* Hf1 Mg2 N4 Sn1 (P2/m): r²SCAN electron density-of-states effective mass 0.70 m_0, effective density of states in the conduction band at room temperature 1.5e+19 cm⁻³, spacing of the two lowest CBs 0.42 eV, effective hole mass 1.0 m_0, hole density-of-states effective mass 2.6 m_0, effective density of states at the valence band edge at room temperature 1e+20 cm⁻³
* Cr2 O7 Ti2 (C2/m): r2SCAN+U electron density-of-states effective mass 2.6 m_0, effective density of states in the conduction band at room temperature 1e+20 cm⁻³, energy difference from the first conduction band to the next with the same spin 0.35 eV, effective hole mass 3.1 m_0, hole density-of-states effective mass 3.9 m_0, effective density of states at the valence band edge at room temperature 1.9e+20 cm⁻³
* As2 Cs2 O6 Sr1 (R3̄m): r²SCAN electron density-of-states effective mass 0.75 m_0, effective density of states in the conduction band at room temperature 1.6e+19 cm⁻³, spacing of the two lowest CBs 1.34 eV, effective hole mass 1.4 m_0, hole density-of-states effective mass 1.5 m_0, effective density of states at the valence band edge at room temperature 4.7e+19 cm⁻³
* Ca1 F9 K3 Ni2 (P3̄m1): r2SCAN+U electron density-of-states effective mass 20 m_0, effective density of states in the conduction band at room temperature 2.2e+21 cm⁻³, energy difference from the first conduction band to the next with the same spin 0.06 eV, energy separation to the next valence band of the same spin 0.00 eV
* C₆H₁₄F₄N₂O₂Zr (P1̄): r2SCAN+rVV10 electron density-of-states effective mass 12 m_0, effective density of states in the conduction band at room temperature 9.8e+20 cm⁻³, spacing of the two lowest CBs 0.00 eV, effective hole mass 8.5 m_0, hole density-of-states effective mass 10 m_0, effective density of states at the valence band edge at room temperature 7.9e+20 cm⁻³
* K3 O8 Tc1 Y3 (R3̄m): r²SCAN electron density-of-states effective mass 5.3 m_0, effective density of states in the conduction band at room temperature 3e+20 cm⁻³, energy difference from the first conduction band to the next with the same spin 0.10 eV, effective hole mass 3.1 m_0, hole density-of-states effective mass 4.2 m_0, effective density of states at the valence band edge at room temperature 2.1e+20 cm⁻³
* F13 Na5 Ti2 (C2/m): r²SCAN electron density-of-states effective mass 13 m_0, effective density of states in the conduction band at room temperature 1.2e+21 cm⁻³, spacing of the two lowest CBs 0.00 eV, effective hole mass 9.1 m_0, hole density-of-states effective mass 14 m_0, effective density of states at the valence band edge at room temperature 1.3e+21 cm⁻³
* Ba2 F2 S3 Sn1 (Pnma): r²SCAN electron density-of-states effective mass 1.2 m_0, effective density of states in the conduction band at room temperature 3.3e+19 cm⁻³, spacing of the two lowest CBs 0.00 eV, effective hole mass 1.9 m_0, hole density-of-states effective mass 3.6 m_0, effective density of states at the valence band edge at room temperature 1.7e+20 cm⁻³
* C₃H₅N₉O₄ (P2₁/m): r2SCAN+rVV10 electron density-of-states effective mass 14 m_0, effective density of states in the conduction band at room temperature 1.3e+21 cm⁻³, spacing of the two lowest CBs 0.05 eV, effective hole mass 4.4 m_0, hole density-of-states effective mass 5.3 m_0, effective density of states at the valence band edge at room temperature 3e+20 cm⁻³
* Ba1 Se1 Te1 (C2): r2SCAN+rVV10 electron density-of-states effective mass 0.58 m_0, effective density of states in the conduction band at room temperature 1.1e+19 cm⁻³, spacing of the two lowest CBs 0.20 eV, effective hole mass 1.4 m_0, hole density-of-states effective mass 4.2 m_0, effective density of states at the valence band edge at room temperature 2.2e+20 cm⁻³
* Li2 Pb3 Pu1 S6 (C2/m): r²SCAN electron density-of-states effective mass 10 m_0, effective density of states in the conduction band at room temperature 8.4e+20 cm⁻³, energy difference from the first conduction band to the next with the same spin 0.18 eV, effective hole mass 0.79 m_0, hole density-of-states effective mass 1.0 m_0, effective density of states at the valence band edge at room temperature 2.6e+19 cm⁻³
* Br7 Cs2 Mn2 Rb1 (I4/mmm): r2SCAN+U+rVV10 electron density-of-states effective mass 0.45 m_0, effective density of states in the conduction band at room temperature 7.6e+18 cm⁻³, energy difference from the first conduction band to the next with the same spin 0.14 eV, effective hole mass 4.6 m_0, hole density-of-states effective mass 6.6 m_0, effective density of states at the valence band edge at room temperature 4.3e+20 cm⁻³
* Ac1 O2 P1 Pu1 (Cmcm): r²SCAN electron density-of-states effective mass 1.8 m_0, effective density of states in the conduction band at room temperature 5.9e+19 cm⁻³, energy difference from the first conduction band to the next with the same spin 0.12 eV, effective hole mass 0.37 m_0, hole density-of-states effective mass 0.77 m_0, effective density of states at the valence band edge at room temperature 1.7e+19 cm⁻³
* pyrochlore Pb₂Gd₂O₇: r²SCAN electron density-of-states effective mass 0.33 m_0, effective density of states in the conduction band at room temperature 4.7e+18 cm⁻³, energy difference from the first conduction band to the next with the same spin 2.16 eV, effective hole mass 2.3 m_0, hole density-of-states effective mass 5.1 m_0, effective density of states at the valence band edge at room temperature 2.9e+20 cm⁻³
* H1 O2 Rh1 (Pmn2₁): r²SCAN electron density-of-states effective mass 3.2 m_0, effective density of states in the conduction band at room temperature 1.4e+20 cm⁻³, spacing of the two lowest CBs 0.14 eV, effective hole mass 2.5 m_0, hole density-of-states effective mass 8.3 m_0, effective density of states at the valence band edge at room temperature 6e+20 cm⁻³
* Na6Ca3P4S16 (R3m): r²SCAN electron density-of-states effective mass 2.4 m_0, effective density of states in the conduction band at room temperature 9.3e+19 cm⁻³, spacing of the two lowest CBs 0.37 eV, effective hole mass 1.7 m_0, hole density-of-states effective mass 4.7 m_0, effective density of states at the valence band edge at room temperature 2.6e+20 cm⁻³